First-principles data

anosovite-type Ta₃N₅(001) surface, slab thickness = 5.1 Å
functional: PBEsol
surface energy: 2.1 J/m2

SnAuLi₂(110) surface (F4̄3m), slab thickness = 9.1 Å
functional: PBE+D3
remark: doubtful: it includes the strain energy of another functional's geometry
surface energy: 1.0 J/m2

NbHfC₂(112̄0) surface (R3̄m), slab thickness = 6.4 Å
functional: rev-vdW-DF2
remark: doubtful: it includes the strain energy of another functional's geometry
surface energy: 3.7 J/m2

SrCa (P4/mmm), (110) surface, 14.4 Å film
functional: PBE
surface energy: 0.4 J/m2

AlBSb₂(112̄0) surface (R3m), slab thickness = 4.0 Å
functional: PBEsol
surface energy: 0.5 J/m2

GaInPAs(112̄0) surface (R3m), slab thickness = 4.1 Å
functional: revPBE+D3(BJ)
remark: doubtful: it includes the strain energy of another functional's geometry
surface energy: 0.8 J/m2

KCsS(110) surface (F4̄3m), slab thickness = 13.7 Å
functional: PBE+D3(BJ)
remark: doubtful: it includes the strain energy of another functional's geometry
surface energy: 0.3 J/m2

WHf(110) surface (Pm3̄m), slab thickness = 11.6 Å
functional: r²SCAN
remark: doubtful: it includes the strain energy of another functional's geometry
surface energy: 2.3 J/m2

MoNbB₄(112̄0) surface (P6/mmm), slab thickness = 7.7 Å
functional: SevenNet-l3i5 (machine-learned potential)
surface energy: 1.7 J/m2

L12 Fe₃Ge(111) surface, slab thickness = 6.2 Å
functional: PET-OMat-S (machine-learned potential)
surface energy: 1.6 J/m2

InGaAlBSb4 (Cm), (010) surface, 6.4 Å film
functional: LDA
remark: doubtful: it includes the strain energy of another functional's geometry
surface energy: 0.5 J/m2

monoclinic NbYO₄(010) surface, slab thickness = 10.9 Å
functional: PBE
remark: doubtful: it includes the strain energy of another functional's geometry
surface energy: 1.2 J/m2